Calculated properties

| crystal | symmetry | functional | remark | magnetic moment per atom [μ_B/atom] |
|---|---|---|---|---|
| cubic Sn3Y | - | r2SCAN | - | 0.00 |
| Sc3Ir4Zn | Im-3m | r2SCAN | - | 0.00 |
| Si2Th2Y | P4/mbm | r2SCAN | - | 0.00 |
| GaHgSbTe | R3m | r²SCAN+rVV10 | - | 0.00 |
| Ca6NZn2 | Fm-3m | r2SCAN | the magnetic order is undecided | 0.09 |
| Al2SiTe | I-42d | r²SCAN+rVV10 | - | 0.00 |
| B2CoTa2 | P4/mbm | r2SCAN | the magnetic order is undecided | 0.00 |
| Fe7Li4O12 | P21 | r²SCAN+U | - | 0.00 |
| L12 Rh3Ti | - | r2SCAN | - | 0.00 |
| V2Mn3Ga | Cmmm | r2SCAN | - | 0.70 |
| SrCaTe2 | R-3m | r2SCAN | - | 0.00 |
| Fe5K2Se5 | I4/m | r2SCAN | the magnetic order is undecided | 0.00 |